Calculated properties

wurtzite GaAs (P63mc) was studied in CHGNet 0.3.0 (machine-learned potential), where its bulk modulus K equals 26 GPa. In the lab, GaAs (zincblende, F-43m) shows a bulk modulus of 75.3 GPa.

Within LDA, cubic K₂O (Fm3̄m) is found to have a bulk modulus K of 38 GPa.

hexagonal Pb₃Si₃N₈ (P6̄) was studied in MACE-MPA-0 (machine-learned potential), where its bulk modulus K equals 65 GPa.

Within SevenNet-0 (machine-learned potential), HfZr3O8 (R-3m) is found to have a bulk modulus K of 229 GPa.

Within rigid-ion Morse (force field), cubic NiO (F4̄3m) is found to have a bulk modulus K of 143 GPa. Experimentally, NiO (bunsenite, Fm-3m) has a bulk modulus of 199 GPa (298 K, isothermal).

Within PBEsol, wurtzite GaP (P6₃mc) is found to have a bulk modulus K of 85 GPa. When GaP (cubic, F-43m) is measured, the bulk modulus is 89 GPa.

Within r2SCAN, rhombohedral AgHF₂ (R3̄m) is found to have a bulk modulus K of 45 GPa.

half-Heusler TiFeSb was studied in PBEsol, where its bulk modulus K equals 136 GPa.